Compound, Space group, Method, Effective paramagnetic moment μ_eff of the isolated f-electron ion at 300 K [μB]
EuBaF4, "R-3m, #166", the free ion's multiplets, 7.9
Pd6EuLa, "P4/mmm, #123", the free ion's multiplets, 3.1
Al4YEu, "F-43m, #216", the free ion's multiplets, 7.9
AuBe5-type Ni5U, -, the free ion's multiplets, 3.7
Gd2CBr, "R-3m, #166", the free ion's multiplets, 7.9
EuSiF6, "R-3m, #166", the free ion's multiplets, 7.9
Pt2ScPr2, "R-3, #148", the free ion's multiplets, 3.6
CeCuAs2, P4/nmm, the free ion's multiplets, 2.6